Calculated properties

1. PdAu (space group C2/m), neutral Pd vacancy, 36-atom cell, Pd-rich: r2SCAN+D3(BJ)-ATM (remark: doubtful: it includes the strain energy of another functional's geometry) formation enthalpy 1.15 eV
2. rhombohedral La4Zr3O12 (space group R-3), O-site Cl (Cl(O)) (4-fold site), 1 of 24 replaced: DFT (r2SCAN) (remark: doubtful) net spin magnetic moment per cell 0.999 μB
3. monoclinic HfAu5 (100) (space group C2/m), 17.6 Å thin film: r2SCAN+SOC (remark: doubtful) mean density of states in a window of roughly ±0.2 eV centred on EF 0.401 states/eV per atom
4. monoclinic Pb4SnSTe4 (space group Cm): r2SCAN+rVV10 lattice parameter a 7.778 Å, lattice constant b 4.490 Å, unit-cell edge length c 18.49 Å
5. Cu3TaS3Te (space group R3m), neutral Ta interstitial, 32-atom cell, from the pure elements: hybrid DFT (HSE06) formation enthalpy 3.86 eV
6. MgLa2HfO6, (11-20)-cut slab, with a thickness of about 11 Å: DFT (r2SCAN) electron affinity χ 1.74 eV
7. CrIrNi, (010) film, about 8 Å thick (on the ordered crystal's own axes), with W for the outermost Cr: DFT (r2SCAN) WF 5.29 eV
8. monoclinic ordered Hf0.5Ti0.5NiSi0.75Ge0.25 (space group Cm): hybrid DFT (HSE06) mean atomic volume 15.0 Å³ per atom
9. tetragonal RuPt3 (space group P4/mmm): PBEsol+DMFT computed band gap 0.00 eV
10. monoclinic ordered Mg2.5Zn0.5In (space group C2/m), neutral Zn monovacancy (V(Zn)), supercell of 32 atoms: DFT (r2SCAN) average displacement of first-nearest-neighbor atoms away from the defect site 0.045 Å, maximum host-atom displacement 0.188 Å
11. tetragonal LaRhAsF (space group P4/nmm): hybrid DFT (HSE06) mean density of states in a window of roughly ±0.2 eV centred on EF 0.199 states/eV per atom
12. tetragonal Ca2Pt3AgGe4 (space group P-4m2), neutral Pt monovacancy (V(Pt)) (5-fold site), 30-atom supercell, referenced to the pure elements: PET-OMat-S (machine-learned potential) formation enthalpy 1.83 eV
13. tetragonal VRu3Ge2 (101) (space group P4/mmm), 11.3 Å thin film: DFT (r2SCAN) avg. NN distance rNN 2.497 Å, extent of the slab's atomic coordinates along the surface normal 10.42 Å, closest atom–atom distance 2.357 Å
14. BaGaGe (space group P63/mmc), Sr substituting for Ba (site 2 of 2), 1 in 12: DFT (r2SCAN) lattice parameter a 4.328 Å, unit-cell edge length c 20.48 Å, mean dopant-site bond length (CN = 12) 3.524 Å, volume change per atom -0.840 %
15. tetragonal YbNi4P2 (space group P4_2/mnm), neutral Ni monovacancy (V(Ni)), supercell of 28 atoms: DFT (r2SCAN) (remark: doubtful) mean density of states in a window of roughly ±0.4 eV centred on EF 1.751 states/eV per atom
16. triclinic In2Ga2Al3Sb7 (space group P1), Sb-site As (As(Sb)) (site 3 of 7), 1 of 14 replaced: r2SCAN+D4 energy of substitution -0.30 eV
17. cubic YScAuAg (space group F-43m): DFT (PBEsol) second-order elastic constant C44 25.59 GPa, Poisson's ratio νH in the Hill approximation 0.380, longitudinal wave velocity of the polycrystalline aggregate 3.817 km s⁻¹, transverse acoustic velocity vT in polycrystalline form 1.680 km s⁻¹, elastic-constant Debye temperature TD 205.0 K
18. tetragonal LaPdSi (space group I4_1md): MS-PBEl (remark: doubtful: it includes the strain energy of another functional's geometry) formation energy per atom -0.92 eV per atom
19. K3NbSe2Te2 (space group Fmm2), (110) surface, 12.1 Å film: HISS valence band maximum below the vacuum level 5.86 eV
20. hexagonal Ta3B2As (space group P6_3/mmc), neutral As monovacancy (V(As)), supercell of 36 atoms: DFT (r2SCAN) average displacement of first-nearest-neighbor atoms away from the defect site 0.033 Å, maximum host-atom displacement 0.041 Å
21. FeGaAl (space group I4mm), (100) surface, 12.1 Å film: DFT (r2SCAN) WF 4.16 eV
22. TaNbC2 (space group P-1), neutral C vacancy (site 1 of 5), 32-atom cell, from the pure elements: DFT (PBEsol) formation enthalpy 0.44 eV
23. cubic UB12 (001) (space group Fm-3m), 11.1 Å thin film: rVV10 WF 5.17 eV [observed: UB12 (Fm-3m): work function = 2.89 eV (extrapolated to 0 K from linear high-temperature dependence)]
24. chalcopyrite CuBSe2, Cu-site Ru (Ru(Cu)), 1 of 8 replaced: DD-r2SCANH computed electronic gap between occupied and empty levels 0.000 eV